rev-vdW-DF2 run on LiSr3Bi4I2 in I4/mmm finished: formation energy = -1.0 eV per atom
r²SCAN run on potassium magnesium indium arsenide KMg₄InAs₄ in I4̄m2 finished: formation energy = -0.6 eV per atom
r2SCAN+rVV10 run on NiAs-type CrSe in P63/mmc finished: formation energy = -0.7 eV per atom
r2SCAN+rVV10 run on Be₅Te₃Se₂ in I4̄m2 finished: formation energy = -0.6 eV per atom
rev-vdW-DF2 run on thorium rhodium silicide ThRh₂Si₂ in I4/mmm finished: formation energy = -1.1 eV per atom
r²SCAN run on LuCCl in C2/m finished: formation energy = -1.4 eV per atom
r²SCAN run on ReSiP in I4mm finished: formation energy = 0.2 eV per atom
r²SCAN run on ZnCH2F4 in F-43m finished: formation energy = -1.6 eV per atom
r²SCAN run on intermetallic CaPtBe in P2₁3 finished: formation energy = -0.7 eV per atom
rev-vdW-DF2 run on SnBrF3 in P4/nmm finished: formation energy = -2.0 eV per atom
r²SCAN run on intermetallic ThMgIr in P6̄2m finished: formation energy = -0.7 eV per atom
GGA-PBE run on thallium mercury iodide Tl₂HgI₄ in I4̄ finished: formation energy = -0.5 eV per atom
rev-vdW-DF2 run on GaICl₄ in C2/m finished: formation energy = -0.9 eV per atom
r2SCAN+rVV10 run on barium arsenide Ba₂As in I4/mmm finished: formation energy = -1.1 eV per atom
r²SCAN run on magnesium iridium zinc boride MgIr₅Zn₂B₂ in P4/mbm finished: formation energy = -0.2 eV per atom
r²SCAN run on lithium tetrafluoroborate in I4̄2m finished: formation energy = -3.1 eV per atom [lab value: LiBF4 (orthorhombic): formation enthalpy -1876 kJ/mol (298.15 K)]
r²SCAN run on tungsten rhenium carbide WReC in P6₃mc finished: formation energy = 0.0 eV per atom
rev-vdW-DF2 run on Ga2AsSeI in Pmn21 finished: formation energy = -0.4 eV per atom
GGA-PBEsol run on intermetallic Sr₃RhPt₂ in P6₃/mcm finished: formation energy = -0.5 eV per atom
r2SCAN+rVV10 run on Ge₃Br₂Cl₄ in P1̄ finished: formation energy = -0.8 eV per atom
r2SCAN+rVV10 run on BiMgO(BO₃) in Pnma finished: formation energy = -2.3 eV per atom
r2SCAN+rVV10 run on lanthanum bismuth sulfide La₄Bi₂S₉ in Pnma finished: formation energy = -1.8 eV per atom
r2SCAN+rVV10 run on sodium lithium zinc telluride NaLiZnTe₂ in I4̄m2 finished: formation energy = -0.8 eV per atom
GGA-PBEsol run on ZrNi2Zn in P63/mmc finished: formation energy = -0.5 eV per atom